First-principles data

Compound	Case	Method	Remark	avg. bond distance for Pb [Å]	Effective number of nearest neighbors around Pb	avg. bond distance for Ti [Å]	Effective number of nearest neighbors around Ti
defect-pyrochlore-type PbTiO3	stress-free, space group Cc	r²SCAN+rVV10	not checked against measurements; the defect-pyrochlore cell's phonons weren't tested	2.400	4.5	1.913	4.9